- hexagonal IrZrAs (No. 187): DFT (PBEsol) bulk modulus 198 GPa
- Ta2Nb3Fe (Cm): DFT (r2SCAN) bulk modulus 175 GPa
- hexagonal IrLi2Si3 (No. 194): MACE-MPA-0 (machine-learned potential) bulk modulus 90 GPa
- tetragonal NiFeHfSi2 (No. 119): DFT (r2SCAN) bulk modulus 200 GPa
- trigonal Sn2Mg6O (No. 164): DFT (PBEsol) bulk modulus 57 GPa
- MgLaCu2Al (I-4m2): DFT (PBEsol) bulk modulus 75 GPa
- monoclinic ordered Si0.5Ge1.5C3 (No. 8): MACE-MPA-0 (machine-learned potential) bulk modulus 166 GPa
- NaSr2O6I (Fm-3m): DFT (LDA) bulk modulus 106 GPa
- trigonal In3NiPd (No. 164): DFT (PBEsol) bulk modulus 110 GPa
- monoclinic Ga2Al4Pd3Ru3 (No. 12): PET-OMAD-S (machine-learned potential) bulk modulus 178 GPa
- monoclinic Sn2Sc8Se3S3 (No. 12): PET-MAD-S 1.6 (machine-learned potential) bulk modulus 74 GPa
- Ga6Te5Se (Cm): rVV10 bulk modulus 26 GPa
- BaSrCaLaTe4 (P2/m): DFT (r2SCAN) bulk modulus 40 GPa
- PtNi8 (I4/mmm): DFT (r2SCAN) bulk modulus 222 GPa
- MgHgO2 (R-3m): hybrid DFT (HSE06) bulk modulus 103 GPa
- tetragonal CoRh (No. 99): DFT (PBEsol) bulk modulus 243 GPa